With LDA, we obtain for PtCa2H4 (space group I4/mmm) an average electron effective mass of 0.14 mₑ. With r2SCAN, we obtain for SrCsH2F (space group P4/mmm) an average electron effective mass of 0.46 mₑ. With HSEsol, we obtain for SrSnS3 (space group C2/m) an average electron effective mass of 0.65 mₑ. With LDA, we obtain for CsKScBiSe4 (space group P2/m) (remark: doubtful) an average electron effective mass of 0.69 mₑ. Calculations on Ti2Si3C5 (space group Imm2) with PBEsol yield an average electron effective mass of 0.49 mₑ. Calculations on ZrHfMg2N4 (space group P2/m) with LDA (remark: doubtful) yield an average electron effective mass of 0.32 mₑ. With OFR2, we obtain for TlKSe3 (space group Cmc2_1) an average electron effective mass of 0.25 mₑ. With PBEsol+D3(BJ), we obtain for KRbMg2Ag2Te4 (space group C222) an average electron effective mass of 0.16 mₑ. With r2SCAN, we obtain for FeScBa2O6 (space group Fm-3m) (remark: not the ground state) an average electron effective mass of 0.95 mₑ. With vdW-DF2, we obtain for Zn2LiNaCs2Se4 (space group C222) an average electron effective mass of 0.19 mₑ. With r2SCAN, we obtain for Zn2SeTe (space group P3m1) an average electron effective mass of 0.13 mₑ. Calculations on BaCsN3O6 (space group R3) with r2SCAN+D4 yield an average electron effective mass of 5.96 mₑ. With WC, we obtain for Hf2Pt2GeSn (space group R3m) an average electron effective mass of 0.86 mₑ. Calculations on Al2AsSb (space group P3m1) with WC (remark: doubtful: the gap is so narrow that the bands may be inverted) yield an average electron effective mass of 0.09 mₑ. With mTASK, we obtain for SrTiF6 (strontium hexafluorotitanate) (space group R-3m) (remark: doubtful) an average electron effective mass of 7.56 mₑ. Calculations on Zn2AsN3 (space group Cmc21) with rev-vdW-DF2 yield an average electron effective mass of 0.19 mₑ. With mBEEF, we obtain for GaKSi (space group P6_3/mmc) an average electron effective mass of 0.36 mₑ. Calculations on Pb6STe5 (space group P-3m1) with optB86b-vdW (remark: doubtful) yield an average electron effective mass of 0.14 mₑ. With HLE17, we obtain for PbSi4C5 (space group I-4) (remark: doubtful) an average electron effective mass of 0.38 mₑ. Calculations on Cd4SnS2Te3 (space group R3m) with TASK yield an average electron effective mass of 0.33 mₑ. With r2SCAN+D3(BJ), we obtain for RhBa4AsCl2 (space group P2/m) an average electron effective mass of 0.52 mₑ. With PBEsol, we obtain for K5LiO2Po (space group P4/mmm) an average electron effective mass of 0.33 mₑ. With BLYP, we obtain for Al2AgCuBr8 (space group C2) an average electron effective mass of 0.37 mₑ. With r2SCAN, we obtain for SrGeV2O8 (space group P-3) an average electron effective mass of 2.82 mₑ. With r2SCAN, we obtain for BaGe2F6 (space group Immm) an average electron effective mass of 1.35 mₑ. Calculations on HgPb3S2Te2 (space group P3m1) with LAK (remark: doubtful: the gap is so narrow that the bands may be inverted) yield an average electron effective mass of 0.17 mₑ. Calculations on SnSi5C6 (space group P-4m2) with GFN1-xTB (tight binding) yield an average electron effective mass of 0.44 mₑ. With vdW-DF-cx, we obtain for CaN2Cl2 (space group C2/m) an average electron effective mass of 2.77 mₑ. Calculations on Sr4Sb2O (space group I4mm) with TM (remark: doubtful) yield an average electron effective mass of 0.22 mₑ. Calculations on Mg4Te3S (space group P-43m) with vdW-DF3-opt2 yield an average electron effective mass of 0.21 mₑ. Calculations on Al3Ga4NP6 (space group R3m) with HSE06 yield an average electron effective mass of 0.26 mₑ. Calculations on Na2Sc2S3Te (space group C2) with r2SCAN (remark: doubtful: it relaxed to a cell whose proportions differ from the given one's by over 8%) yield an average electron effective mass of 2.73 mₑ.